Computed values

Crystal; Symmetry; System; Functional; Remark; Result
MgCdMn4Te6; P3m1; -; HSE06; not the ground state; computed bandgap energy 1.85 eV
Mg4Mn4Si3Ge; I4mm; uniaxial strain ε = +0.5% along [110]; rev-vdW-DF2; not the ground state; computed bandgap energy 0.00 eV
ZrSn2S4Se2; P3m1; at a pressure of 3 GPa; rVV10; -; average volume per atom 22.8 A^3/atom
Si5CGe4; R3m; uniaxial strain ε = -1% along [0001]; r²SCAN; -; lowest q = 0 optical phonon frequency ν_opt (minus sign if imaginary) 65.57 cm-1
Cd3Hg2ZnS6; P3m1; -; HISS+SOC; -; average volume per atom 24.2 A^3/atom
Ti2GeAsTe2; P-4m2; -; PBEsol+DMFT; -; "maximum PM-phase persistent d-shell moment 0.101 μB; largest instantaneous d-shell moment m_inst 1.614 μB; quasiparticle mass renormalisation 1.153"
Ca4Mg4SeSTe6; Pm; -; r²SCAN; -; me* 0.28 m₀
Zn2GeSiSb3As; P1; -; LDA; -; E_f 0.05 eV atom⁻¹
Sc2InN3; Immm; at 10 GPa; PET-OMat-S (machine-learned potential); -; "lowest q = 0 optical phonon frequency ν_opt (minus sign if imaginary) 153.7 cm-1; directionally averaged lattice thermal conductivity κL at 300 K 18.02 W m⁻¹ K⁻¹; isotropic average of the lattice thermal conductivity tensor at 300 K in the absence of isotopic disorder 18.04 W m⁻¹ K⁻¹"
CsCdP; P63/mmc; -; PBEsol; -; average volume per atom 31.5 A^3/atom
MgSb2; Pna21; -; r2SCAN+D3(BJ)-ATM; -; me* 0.46 m₀
BaZnCu2P2; P-3m1; -; LDA; -; E_f -0.49 eV atom⁻¹